Calculated properties

According to r2SCAN+rVV10, Mg2MnF6 [P42/mnm] (remark: the magnetic order is undecided) has a net magnetization of 0.56 μB/atom.
At the r²SCAN level, Mn1 Pd15 Se32 [P-1] (remark: the magnetic order is undecided) shows a net magnetization of 0.10 μB/atom.
At the HSE06+D3 level, Cs1 K1 O3 Sn2 [R-3m] shows a net magnetization of 0.00 μB/atom.
At the r2SCAN+rVV10 level, Ca1 Ho2 Se2 Te2 [P2/m] (remark: 4f moments left out) shows a net magnetization of 0.00 μB/atom.
According to r²SCAN, Al5 Pd2 [P6<sub>3</sub>/mmc] has a net magnetization of 0.00 μB/atom.
At the r²SCAN level, N4 Se1 Zn3 [Pmn2<sub>1</sub>] shows a net magnetization of 0.00 μB/atom.
According to r²SCAN, Al1 N16 Ti15 [Im-3m] has a net magnetization of 0.00 μB/atom.
At the r²SCAN level, Ca1 N1 Si1 [P-3m1] shows a net magnetization of 0.00 μB/atom.
According to r2SCAN+U, Mo2 O6 Sc1 [P2<sub>1</sub>] has a net magnetization of 0.00 μB/atom.
According to r²SCAN, γ-zirconium monohydride has a net magnetization of 0.00 μB/atom.
According to r²SCAN, InGaSb2 [I-42d] has a net magnetization of 0.00 μB/atom.
At the r²SCAN level, trinickel silicide [I4/mmm] shows a net magnetization of 0.00 μB/atom.
At the r2SCAN+rVV10 level, Ca1 Ga1 Ge1 [P6<sub>3</sub>/mmc] shows a net magnetization of 0.00 μB/atom.
According to r²SCAN, Au3 Cu1 [Pm-3m] has a net magnetization of 0.00 μB/atom.
According to r²SCAN, Ga1 Hf4 N2 [P6<sub>3</sub>/mmc] has a net magnetization of 0.00 μB/atom.
At the r2SCAN+rVV10 level, Be1 K6 O4 [P6<sub>3</sub>mc] shows a net magnetization of 0.00 μB/atom.
According to r²SCAN, Ca1 Cu1 Ge2 [Cmcm] has a net magnetization of 0.00 μB/atom.
At the r2SCANh level, O48 Pb1 Sr7 Ta16 [Cm] shows a net magnetization of 0.00 μB/atom.
According to r2SCAN+rVV10, Sc2 Sr1 Te4 [Pnma] has a net magnetization of 0.00 μB/atom.
According to PBEsol, Hf<sub>2</sub>AlN MAX phase [P6<sub>3</sub>/mmc] has a net magnetization of 0.00 μB/atom.
According to r2SCAN+U+rVV10, Co1 O6 Te1 W1 [P2<sub>1</sub>2<sub>1</sub>2] has a net magnetization of 0.00 μB/atom.
At the r2SCAN+U level, MgMnO<sub>3</sub> ilmenite shows a net magnetization of 0.60 μB/atom.
At the HSE06 level, B1 Cu1 S1 Se1 [I2<sub>1</sub>2<sub>1</sub>2<sub>1</sub>] shows a net magnetization of 0.00 μB/atom.
At the PBE0 level, Co1 O32 Zr15 [P1] (remark: the magnetic order is undecided) shows a net magnetization of 0.10 μB/atom.